Computed values

Au5Sn4 (I4/m), (101) surface, 11.3 Å film | HSE12 | work function 4.5 eV
monoclinic TaSn4S5Se5 (No. 8) | SG4 (remark: doubtful: it includes the strain energy of another functional's geometry) | heat of formation -0.5 eV per atom
tetragonal SrFeRhAs2 (strontium iron rhodium arsenide) (No. 119), (1 0 0) surface, 6.0-Å-thick slab | r2SCAN | magnetic moment 0.5 Bohr magnetons per atom
orthorhombic TiMoSiGe (No. 25), In at the Ge position (In_Ge), 1 out of 8 | PBEsol | electronic DOS in a window of about ±0.4 eV centered on the Fermi energy 0.642 states/eV per atom
Lu5Ge3O (P63/mcm), neutral O vacancy, 36-atom cell | AM05 | electronic DOS in a window of about ±0.4 eV centered on the Fermi energy 0.378 states/eV per atom
trigonal Ga3AlSe2S2 (No. 156), neutral vacancy on the Al sublattice (V_Al), calculated in a cell of 32 atoms | HISS | calculated widest band gap in the vicinity of the Fermi level 1.473 eV | calculated HOMO-LUMO gap 0.000 eV | maximum atom-resolved spin moment 0.086 Bohr magnetons
hexagonal intermetallic LuIrAl (No. 189) | r2SCAN+SOC | electronic DOS in a window of about ±0.2 eV centered on the Fermi energy 0.576 states/eV per atom
NiB (Cmcm) | LDA | electronic DOS in a window of about ±0.4 eV centered on the Fermi energy 0.318 states/eV per atom
rhombohedral Ni2Se3 (nickel selenide) (No. 167), neutral vacancy on the Se sublattice (V_Se), 30-atom supercell, Ni-rich conditions | HSE06 (remark: doubtful: it includes the strain energy of another functional's geometry) | formation enthalpy 0.3 eV
Ca7Pd2Au2 (Imm2) | HSE06 (remark: doubtful: it includes the strain energy of another functional's geometry) | heat of formation -0.6 eV per atom
monoclinic intermetallic Sr3Au2Sn2 (No. 12), neutral Au on the Sn site (Au_Sn), 28-atom supercell, referenced to the pure elements | PET-OMat-S (machine-learned potential) | formation enthalpy 0.0 eV
monoclinic CaAgAuSiS4 (No. 5) | r2SCAN | photon energy at which the absorption coefficient reaches 10 μm⁻¹ 3.072 eV | R(589 nm) 21.23 % | 589 nm refractive index 2.709 | k at 589 nm 0.028 | 193 nm refractive index 2.229 | k at 193 nm 1.658
hexagonal intermetallic SrAuAg (No. 187) | LDA | frequency of the lowest Γ-point optical mode (negative values denote imaginary frequencies) 67.02 1/cm
BaZn2Sb2 (P4/nmm), (100) surface, 12.6 Å film | PBEsol | work function 3.7 eV
trigonal HfZrO (hafnium zirconium oxide) (No. 156), (11-20) surface, 8.1-Å-thick slab | WC | electronic DOS in a window of about ±0.2 eV centered on the Fermi energy 0.588 states/eV per atom
monoclinic LiH2N (No. 15), freestanding sheet, 1-layer | MVS | direction-averaged hole mass mh (harmonic mean) 1.155 m_0
tetragonal intermetallic Fe5Ir4 (No. 139) | PBEsol (remark: not the ground state; doubtful: two programs disagree under PBEsol) | magnetic moment 0.9 Bohr magnetons per atom
monoclinic FePSe (No. 14) | r2SCAN+rVV10 | calculated smallest valence-to-conduction band gap at the same k-point 0.706 eV
hexagonal intermetallic MgScPt (No. 189) | r2SCAN | volume 19 Å^3/atom
CaTlI3 (calcium thallium iodide), Cd at the Tl position (Cd_Tl) in a sheet, 1 out of 6 | HSE12 (remark: doubtful) | ionization potential 5.1 eV
WMoS3Se, As at the S position (As_S) (site 2 of 3) in a sheet, 16.7% As-doped | HSE06 | calculated widest band gap in the vicinity of the Fermi level 1.799 eV | calculated HOMO-LUMO gap 0.000 eV
BaSO4 (Pnma), (100) surface, 4.4 Å film | vdW-DF3-opt1 (remark: doubtful: it includes the strain energy of another functional's geometry) | surface energy γ 0.6 J m-2
monoclinic HfNiSi2 (hafnium nickel silicide) (No. 11) | PBEsol | c-axis length 8.448 Å | density 8.624 g/cm3 | avg. NN distance rNN 2.338 Å | average distance between Si and its 3 nearest neighbours 2.259 Å
hexagonal intermetallic ScHfZr6 (No. 187) | HSE12 | electronic DOS in a window of about ±0.4 eV centered on the Fermi energy 0.495 states/eV per atom